* AlF3, F knock-on, α-AlF3, CN = 2 (Al), 176 atoms, 0 K, knock-on ~3° from [0001], 54° from the closest bond, miss distance 0.8 Å to the F atom 4.1 Å in front: r²SCAN molecular dynamics farthest excursion of the struck atom (after a recoil of 11.9 eV) 2.29 Å, farthest excursion of the struck atom (after a recoil of 14.3 eV) 2.73 Å, farthest excursion of the struck atom (after a recoil of 15.7 eV) 3.09 Å, farthest excursion of the struck atom (after a recoil of 17.2 eV) 3.54 Å